DFT results

Formula	System	Theory	sum of net atomic Bader charges over the adsorbate [e]	Work function change upon adsorption, ΔΦ [eV]	ω_max of the adsorbate (harmonic) [cm-1]
SiHCl3* on iPr-DAD-precovered Si-terminated CoSi2(111) (0.7 iPr-DAD per nm²)	1.49 nm² cell, iPr-dad: 1,4-diisopropyl-1,4-diazabutadiene	rev-vdW-DF2	-0.07	0.24	2218